DFT results

| Crystal | System | Theory | Remark | 2D density of Hf(film)···Ru(electrode) close contacts [per nm²] | Shortest distance from a film hafnium atom to an electrode ruthenium atom [angstrom] | Mean separation of film Hf and electrode Ru atoms in contact across the interface [angstrom] | 2D density of Zr(film)···Al(electrode) close contacts [per nm²] | Shortest distance from a film zirconium atom to an electrode aluminum atom [angstrom] | Mean separation of film Zr and electrode Al atoms in contact across the interface [angstrom] |
|---|---|---|---|---|---|---|---|---|---|
| polar Pca2_1 Hf0.5Zr0.5O2(001) slab between two RuAl(110) electrodes held at the same potential | 8 cation planes thick, ordered alloy, CsCl-type RuAl strained to fit the film, abrupt single-domain model, polarization counted from cubic fluorite, with 1/2 H added for each outermost cation at its top interface, polarized toward the top interface, at the interface that the polarization points toward | r2SCAN+rVV10 | not checked against measurements | 7.6 | 2.75 | 3.12 | 6.3 | 2.89 | 3.16 |